Simulation summary

formula; space group; system; theory; remark; ionization potential [eV]
Cd₂OS(0 1 0) surface; Cm; t_film = 9.7 Å; DFT-HSE06; -; 6.3
boron monoselenide; R-3m; nanosheet, 2-layer; HSE06+D3(BJ); -; 5.8
MgCdZnTe₃(0 1 0) surface; Imm2; t_film = 8.9 Å; DFT-PBEsol; -; 5.4
iridium diphosphide(0 1 0) surface; P2₁/c; t_film = 14.5 Å; DFT-HSE06; -; 5.2
CsHO(1 0 0) surface; Pnma; t_film = 6.6 Å; HISS+SOC; -; 5.1
YAgS₂(0 0 1) surface; P-42₁m; t_film = 8.2 Å; optB86b-vdW; -; 5.7
potassium trifluorostannate(II); R-3; (10-11) surface plane, t_film = 10.7 Å; DFT-PBEsol; -; 5.1
MgGaNO(1 0 0) surface; Pca2₁; t_film = 14.0 Å; SOGGA; -; 4.9
lead hafnium oxide(1 1 0) surface; C2/m; t_film = 7.5 Å; DFT-r2SCAN; -; 5.4
InAl4As3Sb2; Cm; (010) surface, 8.4 Å film; BLYP+D3; -; 4.8
dicadmium stannate(0 1 0) surface; C2/m; t_film = 8.2 Å; DFT-r2SCAN; -; 6.0
YScIn₂N₄(1 0 0) surface; I-4m2; t_film = 11.8 Å; DFT-PBEsol; -; 4.0
barium calcium tungsten oxide(0 1 0) surface; C2/m; t_film = 5.9 Å; DFT-HSE06; -; 5.8
thallous chloroplatinate(1 1 1) surface; Fm-3m; t_film = 5.6 Å; DFT-HSE06; -; 7.6
HfZrTi₂Se₈; C2/m; nanosheet, number of layers: 1; r²SCAN+D3(BJ); -; 5.6
LiMnF₄(0 1 0) surface; P2₁/c; t_film = 11.6 Å; DFT-r2SCAN; -; 7.2
Cd5S4Se; R-3m; (11-20) surface, 3.8 Å film; DFT-r2SCAN; -; 5.6
wolframite-type magnesium molybdate(0 0 1) surface; -; t_film = 4.9 Å; r²SCAN+rVV10; -; 8.0
Pb2SeTe; I41/amd; (100) surface, 12.6 Å film; DFT (LDA); -; 4.7
BaCuSF; -; (100) film, about 8 Å thick; optB86b-vdW; -; 3.7
AcFBrI; -; nanosheet; DFT-HSE06; doubtful; 7.4
BNbO₄(1 1 0) surface; F-43m; t_film = 5.4 Å; DFT (LDA); -; 5.5
lanthanum cobalt manganese oxide(0 1 0) surface; P2₁/c; t_film = 5.4 Å; DFT-HSE06; -; 6.4
TiP₂S₆; R3; nanosheet, number of layers: 1; DFT (LDA); -; 6.4
MgSn4ZnO6; -; neutral Mg-on-Sn antisite (site 3 of 4) in a sheet, 36-atom cell; DFT (LDA); doubtful; 5.0
KBH4; P42/nmc; (001) surface, 9.8 Å film; TASK; -; 7.1
CdCl2-type cadmium dibromide; -; nanosheet, 3-layer; r²SCAN+D3(BJ); -; 7.6
KBr₂(0 1 0) surface; C2/m; t_film = 9.8 Å; HSEsol; -; 7.0
cadmium metagermanate(0 0 1) surface; C2/c; t_film = 10.5 Å; DFT-r2SCAN; -; 6.8
Ga₃PAs₂(1 1 0) surface; C222₁; t_film = 15.9 Å; DFT-r2SCAN; -; 5.1
Zn₅SSe₂Te₂(1 0 0) surface; I-4m2; t_film = 6.1 Å; DFT-PBEsol; -; 5.2
tetragonal CsAuBr3 perovskite; I4/mmm; (100) surface, 7.6 Å film; WC; -; 6.4